Simulation summary

Calculations on the band of the C-H stretch of CH3 bonded to Ru and Si (the 2nd highest in wavenumber of 3 such; one mode per cell) at the reacting site before the step Cl* + SiMe3* → SiMe3Cl (earlier: SiMe3Cl dissociates at its bond to Cl) on bare Ru(0001) (1.0 nm² cell) with rev-vdW-DF2 (remark: not checked against measurements) yield an out-of-plane IR intensity per cell of 0.2 km/mol. Calculations on monolayer α-In2Se3-type In2S2Se whose planes run S, In, S, In, Se from the bottom (fixed-lattice homogeneous reversal starting from fourfold metal below and sixfold above, s the path length over all atoms, polar form whose fourfold metal lies below) with r2SCAN+rVV10 (remark: not checked against measurements) yield an electrostatic potential step ΔV at path length s = 4.89 Å (upper minus lower vacuum) of 1.73 V. With r2SCAN+rVV10, we obtain for w-Al0.500Zn0.250Hf0.250N with a 180° domain wall on (10-10) (zigzag-type IDB*, one random solid-solution snapshot, N = 216 sites) (remark: not checked against measurements) a γDW of 176 mJ/m² and a mean DW migration barrier, planar wall, per step of 270 mJ/m². Calculations on an O atom (bonded to 3 Ga; 3.46 Å from the defect) (the lower in shift of 2 such) at an O vacancy (charge +2; the missing O was bonded to 3 Ga; nearest metals Ga at 1.6 Å, Ga at 2.0 Å, Ga at 2.1 Å, Ga at 3.6 Å and Ga at 3.6 Å) in amorphous Ga2O3 with r2SCAN (remark: not checked against measurements; a learned potential made the glass; includes a lasting rearrangement of the glass; without the cell's charged background, about 0.2 eV higher per unit of positive charge; with the core hole its sign may differ) yield an initial-state oxygen 1s core-electron binding energy minus its mean value in the film without defects of 0.36 eV and an initial-state O 1s core-level shift (CLS) from the same atom's binding energy in the pristine structure of -0.14 eV.